[PBEsol] rutile TiO2 with 1 Ba for Ti and 2 Ta for Ti in 8 formula units, lowest arrangement found, stress-free, space group Cm, the ideal rutile cell's axes a ≤ b (remark: the same calculation in PBEsol on the r2SCAN+rVV10 structure missed its lab check; the rutile cell is probably only metastable; the rutile cell is partly reconstructed): optical dielectric constant along the a axis = 4.70, high-frequency dielectric constant along b = 4.70, electronic (ion-clamped) permittivity along c = 5.43